Calculated properties

La3CBi (space group Cmmm, No. 65) by DFT-r2SCAN → volume 28.8 Å³ per atom
Ca4Sb2Te (space group I-42d, No. 122) by r2SCAN+rVV10 → volume 30.0 Å³ per atom
MgZrF6 (space group P312, No. 149) by DFT-r2SCAN → volume 13.2 Å³ per atom
KHf2Au3Ga3 (space group P-6m2, No. 187) by r2SCAN+rVV10 → volume 20.9 Å³ per atom
TaW3TcO15 (space group P21) by DFT-r2SCAN → volume 14.4 Å³ per atom
CuNb2F14 (space group C2) by r2SCAN+rVV10 → volume 14.4 Å³ per atom
Pd4TlSb12 (space group Im-3) by DFT-r2SCAN → volume 25.7 Å³ per atom
GdHf16Ta(CN2)9N18 (space group P3, No. 143) by DFT-r2SCAN → volume 12.4 Å³ per atom